Task: estimate the TM result for Cr2TaMoC4 (#25) (Pmm2-type order, 67% pairs of dissimilar atoms) (remark: doubtful: it includes the strain energy of another functional's geometry).
Answer: energy relative to the Pmm2 order with 44% unlike pairs -23.41 meV/atom

Task: estimate the LDA result for AlGaNAs (#25) (Pmm2-type order, 22% pairs of dissimilar atoms) (remark: doubtful: it includes the strain energy of another functional's geometry).
Answer: energy relative to the Pmm2 order with 44% unlike pairs 2.236 meV/atom